First-principles data

## (101) surface of α-cristobalite SiO2 with 4.9 Q³ silanols per nm², reaction O-Zr(NEtMe)3* + NH2 → O-Zr(NEtMe)2(NMeCHMe)* + NH3 (hydrogen abstraction by a radical; following O-H* + Zr(NEtMe)4 → O-Zr(NEtMe)3* + HNEtMe; the grafted Zr is bonded to one O and one OH of the surface), slab area 1.63 nm² per cell
r2SCAN+rVV10 results
remark: the saddle may be that of another motion; charges from the smooth valence density
AIM charge of the reacting C atom in the transition structure: 0.33 e
AIM charge of the reacting H atom in the transition structure: 0.08 e
AIM charge of the reacting N atom in the transition structure: -0.91 e